Simulation summary

Calculations on H2O adsorbed on hydroxylated MgO(111), with 13.1 bridging OH per nm² (coverage 1.09 per nm², intact) with r²SCAN+rVV10 yield a shortest hydrogen bond (O-H···O, from the adsorbate's H to the acceptor) of 1.69 Å and a largest change in O-H bond length on adsorption of 0.038 Å.

With HSE06 on r²SCAN+rVV10 geometries, we obtain for Ce-substituted polar orthorhombic HfO$_{2}$ (6.25% of cation sites) with plane-by-plane dopant filling of adjacent cation planes normal to the Pca2_1 c axis (stress-free, Hf30Ce2O64 cell, uniform polarization reversal through the tetragonal structure) (remark: not checked against measurements) a switching barrier of 64.4 meV per formula unit.